Computed values

With DFT-PBEsol, we obtain for BeCdHgS$_{3}$ (space group P3m1) a calculated widest gap near the Fermi level of 0.808 eV and a calculated gap between filled and empty levels of 0.808 eV.

With DFT-r2SCAN, we obtain for a (001)-cut slab of CoNi$_{2}$Al$_{2}$ (thickness: approx. 7 Å, indexing: ordered cell, substitution: Cu for outermost Ni) a work function of 4.61 eV.

Calculations on a neutral Ga-on-Ti antisite in Ti2ZnGa (space group P4/mmm) (32-atom cell) with DFT-r2SCAN yield a mean outward shift of the defect site's first shell of neighbours of -0.022 Å and a largest shift of a host atom of 0.107 Å.

Calculations on Cr2MnZnF8 (space group C2/m) with DFT-HSE06 (remark: not the ground state) yield a calculated band gap of 3.11 eV.

Calculations on a neutral palladium vacancy defect (VPd) in HfPd$_{2}$P$_{2}$ (space group P$\bar{3}$m1) (calculated in a cell of 30 atoms) with MVS yield a density of states within about 0.4 eV of the Fermi level of 0.556 states/eV per atom.

With DFT-HSE06, we obtain for a neutral silicon-on-germanium antisite defect (SiGe) in Pt$_{5}$NiGeSi$_{2}$ (space group C2) (calculated in a cell of 36 atoms) a density of states within about 0.4 eV of the Fermi level of 0.251 states/eV per atom.

Calculations on zinc on the cobalt site (ZnCo) in Co$_{2}$Pd$_{5}$Ni$_{4}$ (space group P2/m) (1 out of 6) with DFT-r2SCAN yield a density of states within about 0.4 eV of the Fermi level of 0.981 states/eV per atom, a spin polarisation near the Fermi level of -61.45 %, a net spin moment of the cell of 23.24 μB and a largest spin moment on one atom of 2.058 μB.

With r²SCAN-L, we obtain for Ta substituting for Sc in Sc2C (space group P-3m1) (1 in 18) (remark: doubtful: it includes the strain energy of another functional's geometry) a substitution energy of 0.25 eV.